Calculated properties

* Mg2AgGaSe4 (#121), sheared by +3.38% between the [100] and [001] axes: HISS computed smallest direct gap 2.872 eV
* B3AlSb3As (#38), 1.5 GPa: AM05 computed smallest direct gap 0.529 eV
* cesium hydrosulfide (CsHS) (#11): PBEsol+D3(BJ)+SOC computed smallest direct gap 2.996 eV
* TiZrPtSe6 (#149): hybrid DFT (HSE06) computed smallest direct gap 1.235 eV